| Formula | Space group | System | Functional | Result |
|---|---|---|---|---|
| Ni5Ge | - | (100) film, about 11 Å thick, with Pt for the outermost Ni | LDA | density of states within about 0.2 eV of the Fermi level 1.353 states/eV per atom; spin polarisation near the Fermi level -1.40 %; largest spin moment on one atom 0.013 μB |
| TbPo | Fm3̄m | - | HISS | density of states within about 0.2 eV of the Fermi level 0.542 states/eV per atom; spin polarisation near the Fermi level 16.83 %; largest spin moment on one atom 6.147 μB |
| Pd₉Au₂Ag | P4/mmm | neutral Au-site vacancy (VAu), 24 atoms per supercell | PBEsol | density of states within about 0.4 eV of the Fermi level 1.202 states/eV per atom |
| MgCdTe₂ | Pmc2₁ | Zn at the Mg position (ZnMg), substitution level 1/8 | r2SCAN | lattice constant a 4.590 Å; lattice constant b 7.931 Å; lattice constant c 7.509 Å; mean distance from the doped site to its 4 nearest neighbours 2.673 Å; change in volume per atom -1.020 % |
| WC-type niobium mononitride | P6̄m2 | - | r2SCAN+SOC | density of states within about 0.4 eV of the Fermi level 0.120 states/eV per atom |
| In₃Ga₃SSe₅ | Cm | freestanding sheet, 1-layer | r2SCAN+rVV10 | energy of formation -0.62 eV/atom |
| NbMnRuIr | F-43m | - | PBEsol | density of states within about 0.4 eV of the Fermi level 0.498 states/eV per atom; spin polarisation near the Fermi level 24.66 %; largest spin moment on one atom 3.698 μB |
| InNbO₃ | - | neutral Nb-site vacancy (VNb) in a sheet, 30 atoms per supercell | r2SCAN | net spin moment of the cell 1 μB |